Crystal & Space group & Method & Remark & Result \\
\hline
Cs3RbTe2 & No. 115 & r2SCAN+rVV10 shifted to the HSE06 gap & - & calculated excess of the optical onset over the energy gap 0.49 eV; photon energy at which the direct absorption coefficient reaches 10 μm⁻¹ 3.47 eV; α_direct at λ = 589 nm 0.00 per μm; maximum theoretical PV efficiency for a 0.5-micrometer-thick absorber (direct absorption only) 3.4 % \\
C10H7BrN2O2 & No. 2 & r2SCAN+rVV10 shifted to the HSE06 gap & - & calculated excess of the optical onset over the energy gap 0.10 eV; photon energy at which the direct absorption coefficient reaches 10 μm⁻¹ 2.51 eV; α_direct at λ = 589 nm 0.00 per μm; maximum theoretical PV efficiency for a 0.5-micrometer-thick absorber (direct absorption only) 13.3 % \\
KHS4 & No. 2 & r2SCAN+rVV10 shifted to the HSE06 gap & - & calculated excess of the optical onset over the energy gap 0.75 eV; photon energy at which the direct absorption coefficient reaches 10 μm⁻¹ 3.03 eV; α_direct at λ = 589 nm 0.00 per μm; maximum theoretical PV efficiency for a 0.5-micrometer-thick absorber (direct absorption only) 8.3 % \\
BaCuScTe3 & No. 11 & r2SCAN+rVV10 shifted to the HSE06 gap & - & calculated excess of the optical onset over the energy gap 0.71 eV; photon energy at which the direct absorption coefficient reaches 10 μm⁻¹ 2.15 eV; α_direct at λ = 589 nm 6.9 per μm; maximum theoretical PV efficiency for a 0.5-micrometer-thick absorber (direct absorption only) 15.7 % \\
orthorhombic AgGaS2 & - & r2SCAN shifted to the HSE06 gap & - & calculated excess of the optical onset over the energy gap 0.11 eV; photon energy at which the direct absorption coefficient reaches 10 μm⁻¹ 3.71 eV; α_direct at λ = 589 nm 0.00 per μm; maximum theoretical PV efficiency for a 0.5-micrometer-thick absorber (direct absorption only) 12.6 % \\
C16H13N3O4 & No. 2 & r2SCAN+rVV10 shifted to the HSE06 gap & - & calculated excess of the optical onset over the energy gap 0.08 eV; photon energy at which the direct absorption coefficient reaches 10 μm⁻¹ 4.17 eV; α_direct at λ = 589 nm 0.00 per μm; maximum theoretical PV efficiency for a 0.5-micrometer-thick absorber (direct absorption only) 5.6 % \\
P & No. 164 & r2SCAN+rVV10 shifted to the HSE06 gap & - & calculated excess of the optical onset over the energy gap 1.66 eV; photon energy at which the direct absorption coefficient reaches 10 μm⁻¹ 2.80 eV; α_direct at λ = 589 nm 0.00 per μm; maximum theoretical PV efficiency for a 0.5-micrometer-thick absorber (direct absorption only) 2.8 % \\
VW2Se2S4 & No. 156 & r2SCAN+rVV10 shifted to the HSE06 gap & - & calculated excess of the optical onset over the energy gap 0.69 eV; photon energy at which the direct absorption coefficient reaches 10 μm⁻¹ 1.39 eV; α_direct at λ = 589 nm 9.8 per μm; maximum theoretical PV efficiency for a 0.5-micrometer-thick absorber (direct absorption only) 12.5 % \\
Sr2CaAl2As4 & C2/m & r2SCAN+rVV10 shifted to the HSE06 gap & - & calculated excess of the optical onset over the energy gap 0.55 eV; photon energy at which the direct absorption coefficient reaches 10 μm⁻¹ 2.26 eV; α_direct at λ = 589 nm 3.3 per μm; maximum theoretical PV efficiency for a 0.5-micrometer-thick absorber (direct absorption only) 16.4 % \\
NaNd2CuS4 & No. 63 & r2SCAN shifted to the HSE06 gap & 4f levels left out & calculated excess of the optical onset over the energy gap 0.38 eV; photon energy at which the direct absorption coefficient reaches 10 μm⁻¹ 3.48 eV; α_direct at λ = 589 nm 0.42 per μm; maximum theoretical PV efficiency for a 0.5-micrometer-thick absorber (direct absorption only) 13.8 % \\
Na3Y2ScSe6 & C2/m & r2SCAN+rVV10 shifted to the HSE06 gap & - & calculated excess of the optical onset over the energy gap 0.82 eV; photon energy at which the direct absorption coefficient reaches 10 μm⁻¹ 3.44 eV; α_direct at λ = 589 nm 0.00 per μm; maximum theoretical PV efficiency for a 0.5-micrometer-thick absorber (direct absorption only) 1.6 % \\
CaYb(CN2)Br2 & No. 8 & r2SCAN shifted to the HSE06 gap + SOC & - & calculated excess of the optical onset over the energy gap 0.04 eV; photon energy at which the direct absorption coefficient reaches 10 μm⁻¹ 2.76 eV; α_direct at λ = 589 nm 0.00 per μm; maximum theoretical PV efficiency for a 0.5-micrometer-thick absorber (direct absorption only) 9.2 % \\
La2Ti2O5Se2 & C2/m & r2SCAN shifted to the HSE06 gap & - & calculated excess of the optical onset over the energy gap 0.37 eV; photon energy at which the direct absorption coefficient reaches 10 μm⁻¹ 3.23 eV; α_direct at λ = 589 nm 1.1 per μm; maximum theoretical PV efficiency for a 0.5-micrometer-thick absorber (direct absorption only) 18.7 % \\
HoErGeBr2 & No. 156 & r2SCAN+rVV10 shifted to the HSE06 gap & 4f levels left out & calculated excess of the optical onset over the energy gap 0.50 eV; photon energy at which the direct absorption coefficient reaches 10 μm⁻¹ 0.98 eV; α_direct at λ = 589 nm 29 per μm; maximum theoretical PV efficiency for a 0.5-micrometer-thick absorber (direct absorption only) 8.0 % \\
Ca3PbTe4 & Pmmm & r2SCAN shifted to the HSE06 gap + SOC & - & calculated excess of the optical onset over the energy gap 0.02 eV; photon energy at which the direct absorption coefficient reaches 10 μm⁻¹ 1.80 eV; maximum theoretical PV efficiency for a 0.5-micrometer-thick absorber (direct absorption only) 28.3 % \\
Ag3SbS4 & No. 31 & r2SCAN shifted to the HSE06 gap & - & calculated excess of the optical onset over the energy gap 0.07 eV; photon energy at which the direct absorption coefficient reaches 10 μm⁻¹ 2.11 eV; α_direct at λ = 589 nm 10 per μm; maximum theoretical PV efficiency for a 0.5-micrometer-thick absorber (direct absorption only) 31.2 % \\
LiAgIn2Se4 & No. 82 & r2SCAN+rVV10 shifted to the HSE06 gap & - & calculated excess of the optical onset over the energy gap 0.04 eV; photon energy at which the direct absorption coefficient reaches 10 μm⁻¹ 2.85 eV; α_direct at λ = 589 nm 4.2 per μm; maximum theoretical PV efficiency for a 0.5-micrometer-thick absorber (direct absorption only) 25.3 % \\
Cs3K2AuSb2 & No. 166 & r2SCAN+rVV10 shifted to the HSE06 gap & - & calculated excess of the optical onset over the energy gap 0.21 eV; photon energy at which the direct absorption coefficient reaches 10 μm⁻¹ 2.38 eV; α_direct at λ = 589 nm 4.0 per μm; maximum theoretical PV efficiency for a 0.5-micrometer-thick absorber (direct absorption only) 19.4 % \\
Tl2LaBiSe4 & No. 10 & r2SCAN shifted to the HSE06 gap + SOC & - & calculated excess of the optical onset over the energy gap 0.70 eV; photon energy at which the direct absorption coefficient reaches 10 μm⁻¹ 1.70 eV; α_direct at λ = 589 nm 26 per μm; maximum theoretical PV efficiency for a 0.5-micrometer-thick absorber (direct absorption only) 4.4 % \\
NaCa3Sb2H & No. 71 & r2SCAN+rVV10 shifted to the HSE06 gap & - & calculated excess of the optical onset over the energy gap 0.35 eV; photon energy at which the direct absorption coefficient reaches 10 μm⁻¹ 2.56 eV; α_direct at λ = 589 nm 3.0 per μm; maximum theoretical PV efficiency for a 0.5-micrometer-thick absorber (direct absorption only) 18.7 % \\
TlRa2LaCu2O7 & No. 25 & r2SCAN shifted to the HSE06 gap & - & calculated excess of the optical onset over the energy gap 0.03 eV; photon energy at which the direct absorption coefficient reaches 10 μm⁻¹ 2.88 eV; α_direct at λ = 589 nm 0.00 per μm; maximum theoretical PV efficiency for a 0.5-micrometer-thick absorber (direct absorption only) 15.2 % \\
Bi2S2BrCl & No. 25 & r2SCAN+rVV10 shifted to the HSE06 gap & - & calculated excess of the optical onset over the energy gap 0.19 eV; photon energy at which the direct absorption coefficient reaches 10 μm⁻¹ 2.46 eV; α_direct at λ = 589 nm 0.00 per μm; maximum theoretical PV efficiency for a 0.5-micrometer-thick absorber (direct absorption only) 14.4 % \\
Tl2PbOsO6 & No. 148 & r2SCAN shifted to the HSE06 gap + SOC & - & calculated excess of the optical onset over the energy gap 0.37 eV; photon energy at which the direct absorption coefficient reaches 10 μm⁻¹ 1.18 eV; α_direct at λ = 589 nm 53 per μm; maximum theoretical PV efficiency for a 0.5-micrometer-thick absorber (direct absorption only) 9.8 % \\
KAgNpBr6 & No. 163 & r2SCAN+rVV10 shifted to the HSE06 gap & - & calculated excess of the optical onset over the energy gap 0.07 eV; photon energy at which the direct absorption coefficient reaches 10 μm⁻¹ 2.55 eV; α_direct at λ = 589 nm 0.00 per μm; maximum theoretical PV efficiency for a 0.5-micrometer-thick absorber (direct absorption only) 10.5 % \\
Bi2In4S9 & P-3c1 & r2SCAN shifted to the HSE06 gap + SOC & - & calculated excess of the optical onset over the energy gap 0.29 eV; photon energy at which the direct absorption coefficient reaches 10 μm⁻¹ 2.21 eV; α_direct at λ = 589 nm 3.7 per μm; maximum theoretical PV efficiency for a 0.5-micrometer-thick absorber (direct absorption only) 18.7 % \\
YScSe3 & No. 63 & r2SCAN shifted to the HSE06 gap & - & calculated excess of the optical onset over the energy gap 1.05 eV; photon energy at which the direct absorption coefficient reaches 10 μm⁻¹ 2.71 eV; α_direct at λ = 589 nm 4.3 per μm; maximum theoretical PV efficiency for a 0.5-micrometer-thick absorber (direct absorption only) 9.3 % \\
Cu6Hg3As4S12 & No. 146 & r2SCAN shifted to the HSE06 gap & - & calculated excess of the optical onset over the energy gap 0.03 eV; photon energy at which the direct absorption coefficient reaches 10 μm⁻¹ 1.94 eV; α_direct at λ = 589 nm 13 per μm; maximum theoretical PV efficiency for a 0.5-micrometer-thick absorber (direct absorption only) 31.8 % \\
SrAgP & No. 194 & r2SCAN shifted to the HSE06 gap & - & calculated excess of the optical onset over the energy gap 0.04 eV; photon energy at which the direct absorption coefficient reaches 10 μm⁻¹ 2.19 eV; α_direct at λ = 589 nm 8.5 per μm; maximum theoretical PV efficiency for a 0.5-micrometer-thick absorber (direct absorption only) 27.7 % \\
LiIn2TiCl6 & P-1 & r2SCAN+U shifted to the HSE06 gap & - & calculated excess of the optical onset over the energy gap 0.82 eV; photon energy at which the direct absorption coefficient reaches 10 μm⁻¹ 4.69 eV; α_direct at λ = 589 nm 0.00 per μm; maximum theoretical PV efficiency for a 0.5-micrometer-thick absorber (direct absorption only) 2.7 % \\
SrAg2GeSe2S2 & No. 5 & r2SCAN shifted to the HSE06 gap & - & calculated excess of the optical onset over the energy gap 1.34 eV; photon energy at which the direct absorption coefficient reaches 10 μm⁻¹ 3.12 eV; α_direct at λ = 589 nm 0.46 per μm; maximum theoretical PV efficiency for a 0.5-micrometer-thick absorber (direct absorption only) 9.3 % \\
Ca8AuBi5 & No. 82 & r2SCAN shifted to the HSE06 gap + SOC & - & calculated excess of the optical onset over the energy gap 0.32 eV; photon energy at which the direct absorption coefficient reaches 10 μm⁻¹ 1.05 eV; α_direct at λ = 589 nm 34 per μm; maximum theoretical PV efficiency for a 0.5-micrometer-thick absorber (direct absorption only) 7.9 % \\
K2PbSnBr6 & No. 146 & r2SCAN shifted to the HSE06 gap + SOC & - & calculated excess of the optical onset over the energy gap 0.07 eV; photon energy at which the direct absorption coefficient reaches 10 μm⁻¹ 2.69 eV; α_direct at λ = 589 nm 2.2 per μm; maximum theoretical PV efficiency for a 0.5-micrometer-thick absorber (direct absorption only) 22.4 % \\